[PET-OMat-S (machine-learned potential)] YSc3Sb3Te (Imma, No. 74): Voigt–Reuss–Hill shear modulus = 32.29 GPa, Hill Young's modulus EH = 82.44 GPa, highest Γ-point phonon frequency of the simulation cell = 200.6 cm-1, energy per atom referenced to the Amm2 atomic arrangement = 13.55 meV/atom, Poisson's ratio (Voigt–Reuss–Hill average) = 0.276, longitudinal wave velocity of the polycrystalline aggregate = 4.336 km/s
[PET-OMat-S (machine-learned potential)] TiTa3Co7Cu (P3m1): Voigt–Reuss–Hill shear modulus = 78.54 GPa, Hill Young's modulus EH = 208.2 GPa, elastic constant C11 = 343.3 GPa, elastic constant C12 = 131.0 GPa, elastic constant C13 = 132.3 GPa, elastic constant C33 = 316.2 GPa
[PET-OMat-S (machine-learned potential)] Cu2HgSnSeTe3 (Ama2, No. 40): Voigt–Reuss–Hill shear modulus = 17.93 GPa, Hill Young's modulus EH = 47.48 GPa, Poisson's ratio (Voigt–Reuss–Hill average) = 0.324, longitudinal wave velocity of the polycrystalline aggregate = 3.294 km/s, shear sound speed (polycrystalline) = 1.681 km/s, θD from elastic constants = 181.1 K
[MACE-MPA-0 (machine-learned potential)] Ba5As2OSe (P4/mmm, No. 123), on the lattice of Ba5Sb2OSe: Voigt–Reuss–Hill shear modulus = 16.33 GPa, Hill Young's modulus EH = 40.18 GPa, elastic constant C11 = 55.52 GPa, elastic constant C12 = 7.05 GPa, elastic constant C13 = 13.07 GPa, elastic constant C33 = 46.25 GPa
[DFT-r2SCAN] Hf6N6TeS2 (P-31m, No. 162): Voigt–Reuss–Hill shear modulus = 84.47 GPa, Hill Young's modulus EH = 216.8 GPa, elastic constant C11 = 286.9 GPa, elastic constant C12 = 139.3 GPa, elastic constant C13 = 94.80 GPa
[rev-vdW-DF2] ordered In0.5Ga0.5Se (P3m1, No. 156): Voigt–Reuss–Hill shear modulus = 15.56 GPa, Hill Young's modulus EH = 39.15 GPa, elastic constant C11 = 71.58 GPa, elastic constant C12 = 22.22 GPa, elastic constant C13 = 11.18 GPa
[DFT-PBEsol] In2GaBAs4 (I-42m, No. 121): Voigt–Reuss–Hill shear modulus = 38.27 GPa, Hill Young's modulus EH = 97.29 GPa, elastic constant C11 = 103.4 GPa, elastic constant C12 = 51.30 GPa, elastic constant C13 = 53.67 GPa, elastic constant C33 = 114.1 GPa
[SevenNet-0 (machine-learned potential)] Mg2LuSbO6 (R3, No. 146), on the lattice of Mg2ScSbO6: Voigt–Reuss–Hill shear modulus = 78.79 GPa, Hill Young's modulus EH = 205.2 GPa, elastic constant C11 = 285.2 GPa, elastic constant C12 = 134.2 GPa, elastic constant C13 = 118.3 GPa, elastic constant C33 = 247.2 GPa
[DFT-r2SCAN] CsLiTeBr4Cl2 (C2, No. 5): Voigt–Reuss–Hill shear modulus = 4.43 GPa, Hill Young's modulus EH = 11.82 GPa, Poisson's ratio (Voigt–Reuss–Hill average) = 0.335, longitudinal wave velocity of the polycrystalline aggregate = 2.328 km/s, shear sound speed (polycrystalline) = 1.161 km/s
[PET-MAD-S 1.6 (machine-learned potential)] CaAl2Po4 (I422, No. 97): Voigt–Reuss–Hill shear modulus = 11.02 GPa, Hill Young's modulus EH = 28.78 GPa, elastic constant C11 = 28.15 GPa, elastic constant C12 = 23.64 GPa, elastic constant C13 = 14.93 GPa, elastic constant C33 = 66.79 GPa
[MACE-MPA-0 (machine-learned potential)] NpS (Pm-3m, No. 221): Voigt–Reuss–Hill shear modulus = 32.56 GPa, Hill Young's modulus EH = 88.20 GPa, elastic constant C11 = 166.3 GPa, elastic constant C12 = 68.41 GPa, elastic constant C44 = 24.64 GPa, Poisson's ratio (Voigt–Reuss–Hill average) = 0.354
[EAM (force field)] TiPt7 (Fm-3m, No. 225): Voigt–Reuss–Hill shear modulus = 55.19 GPa, Hill Young's modulus EH = 154.3 GPa, elastic constant C11 = 303.0 GPa, elastic constant C12 = 226.7 GPa, elastic constant C44 = 70.71 GPa, Poisson's ratio (Voigt–Reuss–Hill average) = 0.398
[MACE-MPA-0 (machine-learned potential)] Mg4BiSe2Cl (I4/mmm, No. 139): Voigt–Reuss–Hill shear modulus = 24.01 GPa, Hill Young's modulus EH = 61.31 GPa, elastic constant C11 = 81.78 GPa, elastic constant C12 = 37.85 GPa, elastic constant C13 = 27.72 GPa, elastic constant C33 = 66.29 GPa
[PET-OMat-S (machine-learned potential)] Zn6SSe2Te3 (Pm, No. 6): Voigt–Reuss–Hill shear modulus = 24.56 GPa, Hill Young's modulus EH = 63.19 GPa, Poisson's ratio (Voigt–Reuss–Hill average) = 0.286, longitudinal wave velocity of the polycrystalline aggregate = 3.984 km/s, shear sound speed (polycrystalline) = 2.180 km/s, θD from elastic constants = 244.8 K
[PET-OMat-S (machine-learned potential)] NbPt6Zn (Amm2, No. 38): Voigt–Reuss–Hill shear modulus = 85.52 GPa, Hill Young's modulus EH = 226.3 GPa, highest Γ-point phonon frequency of the simulation cell = 211.0 cm-1, energy per atom referenced to the P4/mmm atomic arrangement = 9.039 meV/atom, Poisson's ratio (Voigt–Reuss–Hill average) = 0.323, longitudinal wave velocity of the polycrystalline aggregate = 4.301 km/s
[PET-OMat-S (machine-learned potential)] ordered In0.4Al0.6P (R3m, No. 160): Voigt–Reuss–Hill shear modulus = 38.60 GPa, Hill Young's modulus EH = 98.24 GPa, elastic constant C11 = 129.1 GPa, elastic constant C12 = 46.08 GPa, elastic constant C13 = 38.32 GPa, elastic constant C33 = 144.4 GPa
[PET-OMat-S (machine-learned potential)] FeCu2Al4 (R3m), R3m order with 75% unlike pairs: Voigt–Reuss–Hill shear modulus = 55.58 GPa, Hill Young's modulus EH = 142.8 GPa, highest Γ-point phonon frequency of the simulation cell = 357.9 cm-1, E_rel (reference: R-3m ordering, 100% unlike pairs) = 37.78 meV/atom, Poisson's ratio (Voigt–Reuss–Hill average) = 0.284, longitudinal wave velocity of the polycrystalline aggregate = 6.110 km/s
[PET-OMAD-S (machine-learned potential)] Nb3Si5C8 (P3m1, No. 156): Voigt–Reuss–Hill shear modulus = 69.00 GPa, Hill Young's modulus EH = 185.4 GPa, elastic constant C11 = 345.0 GPa, elastic constant C12 = 102.3 GPa, elastic constant C13 = 125.2 GPa, elastic constant C33 = 389.5 GPa
[DFT-r2SCAN] MgHg4Se2Te3 (I-4m2, No. 119): Voigt–Reuss–Hill shear modulus = 13.01 GPa, Hill Young's modulus EH = 35.44 GPa, elastic constant C11 = 66.66 GPa, elastic constant C12 = 25.40 GPa, elastic constant C13 = 37.51 GPa, elastic constant C33 = 51.38 GPa
[DFT-PBEsol] CdInPS (R3m): Voigt–Reuss–Hill shear modulus = 25.00 GPa, Hill Young's modulus EH = 66.31 GPa, elastic constant C11 = 104.0 GPa, elastic constant C12 = 46.25 GPa, elastic constant C13 = 40.48 GPa
[PET-OMat-S (machine-learned potential)] WPt4Ir3 (I4/mmm, No. 139): Voigt–Reuss–Hill shear modulus = 116.0 GPa, Hill Young's modulus EH = 306.2 GPa, elastic constant C11 = 430.9 GPa, elastic constant C12 = 209.2 GPa, elastic constant C13 = 232.5 GPa, elastic constant C33 = 350.9 GPa
[PET-OMat-S (machine-learned potential)] La2Ta2C3 (C2/m, No. 12): Voigt–Reuss–Hill shear modulus = 72.58 GPa, Hill Young's modulus EH = 181.2 GPa, Poisson's ratio (Voigt–Reuss–Hill average) = 0.248, longitudinal wave velocity of the polycrystalline aggregate = 4.880 km/s, shear sound speed (polycrystalline) = 2.823 km/s, θD from elastic constants = 358.6 K
[DFT-r2SCAN] CaPb2Te3 (P-3m1, No. 164), on the lattice of SrPb2Te3: Voigt–Reuss–Hill shear modulus = 22.36 GPa, Hill Young's modulus EH = 54.86 GPa, elastic constant C11 = 60.90 GPa, elastic constant C12 = 15.81 GPa, elastic constant C13 = 23.10 GPa
[PET-OMat-S (machine-learned potential)] La2Pd4Pt2Al (C2/m, No. 12): Voigt–Reuss–Hill shear modulus = 38.92 GPa, Hill Young's modulus EH = 105.1 GPa, Poisson's ratio (Voigt–Reuss–Hill average) = 0.350, longitudinal wave velocity of the polycrystalline aggregate = 3.974 km/s, shear sound speed (polycrystalline) = 1.911 km/s, θD from elastic constants = 238.1 K
[PET-OMat-S (machine-learned potential)] Zr2Ti2Hg (Cmmm, No. 65): Voigt–Reuss–Hill shear modulus = 34.74 GPa, Hill Young's modulus EH = 92.33 GPa, Poisson's ratio (Voigt–Reuss–Hill average) = 0.329, longitudinal wave velocity of the polycrystalline aggregate = 4.180 km/s, shear sound speed (polycrystalline) = 2.111 km/s, θD from elastic constants = 257.9 K
[PET-OMAD-S (machine-learned potential)] Tl2SbBi (P-4m2): Voigt–Reuss–Hill shear modulus = 11.97 GPa, Hill Young's modulus EH = 32.08 GPa, elastic constant C11 = 52.97 GPa, elastic constant C12 = 18.73 GPa, elastic constant C13 = 28.75 GPa, elastic constant C33 = 42.81 GPa
[MACE-MPA-0 (machine-learned potential)] CoPdPt (Imm2, No. 44): Voigt–Reuss–Hill shear modulus = 73.63 GPa, Hill Young's modulus EH = 196.5 GPa, Poisson's ratio (Voigt–Reuss–Hill average) = 0.334, longitudinal wave velocity of the polycrystalline aggregate = 4.592 km/s, shear sound speed (polycrystalline) = 2.292 km/s, θD from elastic constants = 315.9 K
[MACE-MPA-0 (machine-learned potential)] Mg3Ga2O6 (R3m, No. 160): Voigt–Reuss–Hill shear modulus = 45.58 GPa, Hill Young's modulus EH = 123.6 GPa, elastic constant C11 = 205.8 GPa, elastic constant C12 = 137.8 GPa, elastic constant C13 = 89.68 GPa, elastic constant C33 = 243.0 GPa
[DFT-PBEsol] Ba2Sc2Sn2O (I4/mmm, No. 139): Voigt–Reuss–Hill shear modulus = 28.92 GPa, Hill Young's modulus EH = 70.81 GPa, elastic constant C11 = 89.57 GPa, elastic constant C12 = 42.92 GPa, elastic constant C13 = 19.25 GPa, elastic constant C33 = 59.63 GPa
[DFT-r2SCAN] K5AuO2Se (P4/mmm): Voigt–Reuss–Hill shear modulus = 12.81 GPa, Hill Young's modulus EH = 33.23 GPa, elastic constant C11 = 51.00 GPa, elastic constant C12 = 8.04 GPa, elastic constant C13 = 15.18 GPa
[PET-MAD-S 1.6 (machine-learned potential)] Ga4SnSb2Te (Fmm2, No. 42), Fmm2 order: Voigt–Reuss–Hill shear modulus = 25.66 GPa, Hill Young's modulus EH = 64.09 GPa, highest Γ-point phonon frequency of the simulation cell = 239.4 cm-1, energy per atom referenced to the I-42m atomic arrangement = 9.910 meV/atom, Poisson's ratio (Voigt–Reuss–Hill average) = 0.249, longitudinal wave velocity of the polycrystalline aggregate = 3.770 km/s
[SevenNet-0 (machine-learned potential)] Hf4NiGa (P4/mcc, No. 124): Voigt–Reuss–Hill shear modulus = 26.42 GPa, Hill Young's modulus EH = 73.78 GPa, elastic constant C11 = 145.8 GPa, elastic constant C12 = 113.5 GPa, elastic constant C13 = 95.72 GPa, elastic constant C33 = 165.4 GPa